Calculated properties

AsSiTa (space group No. 129), at the r2SCAN equilibrium geometry
functional: r²SCAN + Boltzmann transport with a constant mean free path
remark: this method missed its lab check; the mean Hall coefficient's sign depends on the scattering that is assumed; the bands' parts of the mean Hall coefficient nearly cancel, so unequal scattering could change even its sign
ordinary weak-field Hall coefficient at 295 K (negative if electron-like) (field along a): 0.465 ×10⁻¹⁰ m³/C
ordinary weak-field Hall coefficient at 295 K (negative if electron-like) (field along c): 12.0 ×10⁻¹⁰ m³/C
ordinary weak-field Hall coefficient at 295 K (negative if electron-like) (averaged over directions): 4.31 ×10⁻¹⁰ m³/C

α-PbO2-type TiO2 with 4 Ge for Ti in 8 formula units, one quasi-random cell, stress-free, space group P1
functional: HSE06 on r²SCAN+rVV10 geometries
remark: not checked against measurements; the α-PbO2-type cell's phonons weren't tested
computed band gap: 4.06 eV

a-In–Ga–Zn–O with cation ratio In:Ga:Zn = 1:1:4, O atom (bonded to 1 Ga and 3 Zn; 3.57 Å from the defect) at interstitial H (charge -1; as H on metal; nearest metals Zn at 1.6 Å, Zn at 1.9 Å, Zn at 2.6 Å, Zn at 2.8 Å and Zn at 2.9 Å)
functional: r2SCAN meta-GGA
remark: such values missed their lab check; a learned potential made the glass; usually not the lowest form at this charge; includes a lasting rearrangement of the glass; the sign means little, as η is near 1
quadrupole coupling C_Q of ¹⁷O: -1.86 MHz
field-gradient asymmetry η: 0.94

amorphous Si3N4 film surface with NH2 and NH site densities of 4.3 and 4.3 nm⁻², respectively, full inhibitor layer of trimethoxy(phenyl)silane (bound by SiPh(OMe)3 + H* → SiC8H11O2* + CH4O), surface cell area 1.16 nm², 1.7 molecules nm⁻²
functional: r²SCAN+rVV10
remark: one patch of a glass that a learned potential made; the slab has a lower form; this layer may not form
diameter of the widest opening once the most weakly held molecule is removed: 6.3 Å
fraction of the surface covered by the molecules' van der Waals spheres: 0.80
diameter of the widest opening: 2.4 Å
mean height of the molecules' top atoms above the surface: 5.4 Å

Ru(0001) fully covered with fcc-site H, N atom (in NH2; bonded to 2 H, and to 2 Ru of the surface) of reacted NH (turned into NH2 (with H from the slab, on Ru)), adsorbed at a surface density of 0.99 × 10¹⁴ per cm²
functional: r²SCAN+rVV10
remark: other products may be lower
shortest bond length N-H: 1.01 Å
longest bond length N-H: 1.02 Å
bond length N-Ru (to the surface): 2.09 Å
height above the adsorbate-free surface's top heavy atom: 1.7 Å

amorphous InGaZnO4 (cooled at 270 K/ps), O atom (bonded to 2 Ga and 1 Zn; 2.31 Å from the defect) at interstitial H (charge +1; as a hydroxyl; nearest metals In at 2.5 Å, Zn at 2.5 Å, Zn at 2.7 Å, Zn at 2.7 Å and In at 2.7 Å)
functional: r2SCAN meta-GGA
remark: such values missed their lab check; a learned potential made the glass
quadrupole coupling C_Q of ¹⁷O: 5.11 MHz
field-gradient asymmetry η: 0.28

N substituting for one Ti atom at a depth of 4.2 Å in Al-terminated γ-TiAl(110), Miller indices refer to the four-atom cell, N relaxes away from the lattice site
functional: BEEF-vdW on rescaled rev-vdW-DF2 geometries
remark: the same calculation in rev-vdW-DF2 missed its lab check on pure metals
substitution energy (N taken from gaseous NH3 minus 3/2 H2, Ti returned to solid Ti): 0.75 eV

isolated C⁰–Ga⁰ atom pair, lowest state identified, atoms colliding head-on, vs. initial relative kinetic energy
functional: scalar-relativistic ωB97M-V
remark: not checked against measurements
distance of closest approach (at 1 eV): 1.454 Å
distance of closest approach (at 3 eV): 1.371 Å
distance of closest approach (at 10 eV): 1.204 Å
distance of closest approach (at 30 eV): 0.994 Å
distance of closest approach (at 100 eV): 0.739 Å
distance of closest approach (at 300 eV): 0.541 Å

Si* + WOCl4* → SiCl* + WOCl3* on Si-terminated tetragonal WSi2(112)
functional: optB88-vdW//rev-vdW-DF2
remark: this method puts whole depositions too far uphill; the surface itself rearranges
reaction energy (each species adsorbed separately): -0.58 eV

hydroxylated m-HfO2(-111) with 2.3 terminal OH, 2.3 bridging OH and 2.3 adsorbed H2O per nm², band of the wag of OH2 bonded to Hf (mixed with the rock of OH2 bonded to Hf; bend of OH bonded to two Hf; the lower in wavenumber of 2 such; one mode per cell), 1.3 nm² supercell
functional: DFT (PBEsol)
remark: not checked against measurements
infrared intensity (per cell, field normal to the surface): 89 km/mol

(110) face of bare tantalum, ordered monolayer of the thiol C10H5F17S (R-SH → RS* + ½ H2, R = 1H,1H,2H,2H-perfluorodecyl), areal density 3.26 nm⁻², 1-molecule supercell
functional: BEEF-vdW on rev-vdW-DF2 geometries
remark: this kind of calculation missed its lab check; such changes were mostly too negative
change in work function on coating: -0.04 eV

Ga_i (within the layer) in free-standing single-layer GaS
functional: r²SCAN+rVV10 + SOC
remark: such values missed their lab check
transition level above valence band (+2/+1): -0.90 eV
transition level below conduction band (+2/+1): 3.70 eV
transition level relative to the vacuum level (+2/+1): -7.39 eV